{"compound": "TiWN2", "space_group": "P3m1", "method": "r2SCAN", "density of states within about 0.4 eV of the Fermi energy [states/eV per atom]": 0.566}
{"compound": "MoSrN₃", "space_group": "P1, #1", "system": "N-site Se (site 4 of 6), sublattice concentration 1/18", "method": "PBEsol", "substitution energy E_sub [eV]": 0.6}
{"compound": "MoWSnS₆", "space_group": "Cm, #8", "system": "sheet, layer number N = 1", "method": "r²SCAN+D3(BJ)", "cleavage energy [J m-2]": 0.4}
{"compound": "Al₃Ru₂", "space_group": "I4/mmm, #139", "system": "Ru-site As, sublattice concentration 1/10", "method": "LDA", "remark": "doubtful: it includes the strain energy of another functional's geometry", "substitution energy E_sub [eV]": 2.5}
{"compound": "VTiGe(001) surface", "space_group": "P4/nmm, #129", "system": "thickness t = 14.0 Å", "method": "LDA", "remark": "doubtful", "WF [eV]": 3.3}
{"compound": "Tl₆SePo₂", "space_group": "C2/m, #12", "method": "HSE06", "density of states within about 0.2 eV of the Fermi energy [states/eV per atom]": 0.037}
{"compound": "AlMg₂NaSe₃S", "space_group": "Cm, #8", "method": "PBEsol", "CBM effective mass [m₀]": 0.21}
{"compound": "Mn₂CaAs₂", "space_group": "P3̄m1, #164", "system": "As-site Bi, sublattice concentration 1/12", "method": "LDA", "total spin magnetic moment of the cell [μB]": 0.052, "largest single-site spin moment (m_max) [μB]": 4.307}
{"compound": "GaAuZr₄(101) surface", "space_group": "P4/mcc, #124", "system": "thickness t = 8.4 Å", "method": "BEEF-vdW", "density of states within about 0.2 eV of the Fermi energy [states/eV per atom]": 1.109}
{"compound": "Ir4Co", "space_group": "C2/m", "system": "neutral C interstitial, 30-atom cell, Co-rich", "method": "SevenNet-0 (machine-learned potential)", "E_form [eV]": 1.5}
{"compound": "PdBaGe(001) surface", "space_group": "P2₁3, #198", "system": "thickness t = 6.7 Å", "method": "r2SCAN", "γ_surf [J m-2]": 0.9}
{"compound": "Al₄Pt₂Mn", "space_group": "R3̄m, #166", "system": "neutral Mn on the Al site (11-fold site), vs. pure elements, 28 atoms/cell", "method": "MACE-MPA-0 (machine-learned potential)", "E_form [eV]": 1.2}
{"compound": "ordered HgS₀.₅Se₀.₂₅Te₀.₂₅", "space_group": "I4̄2m, #121", "system": "neutral vacant S site, supercell size: 32 atoms", "method": "TM", "calculated largest E_g near the Fermi energy [eV]": 0.333, "calculated energy gap between occupied and unoccupied states [eV]": 0.333}
{"compound": "Al₃Y₂Si₂", "space_group": "C2/m, #12", "method": "r²SCAN+D3(BJ)", "density of states within about 0.2 eV of the Fermi energy [states/eV per atom]": 0.276}
{"compound": "MoPbO4", "space_group": "I41md", "method": "SCAN+rVV10", "remark": "doubtful: it includes the strain energy of another functional's geometry", "E_form [eV per atom]": -1.7, "lab value": "MoPbO4 (wulfenite, I41/a): formation enthalpy -1051.9 kJ/mol, or -1.817 eV/atom (298.15 K)"}
{"compound": "tetragonal silver tetraiodocadmate(101) surface", "space_group": "I4̄2m, #121", "system": "thickness t = 11.3 Å", "method": "r2SCAN", "electron affinity (EA) [eV]": 3.7}